DFT results

According to ωB97M-V//ωB97X-D3(BJ), the gas-phase reaction HfCpCl3 + Si(NH2)(OSiH3)3 → Hf(NH2)Cl3 + Si(OSiH3)3(cyclo[CHCHCHCHCH]) (second reactant: a molecular model of an amino group on oxide; surface modeled: silicon oxynitride) (remark: not checked against measurements; the saddle lies below the separated products; another of the model's groups binds in the highest saddle, which may lie too low) has an enthalpy barrier at 298 K with respect to the free reactants on the singlet potential energy surface of 96.8 kJ/mol.
At the optB88-vdW//rev-vdW-DF2 level, the reaction cyclo[C(CH2CH3)CH2CH2CH2CH]* → cyclo[C(CH2CH3)CH2CH2CHCH]* + H* on Al-terminated RuAl(100) (remark: not checked against measurements) shows a reaction energy with each species adsorbed separately of 0.13 eV.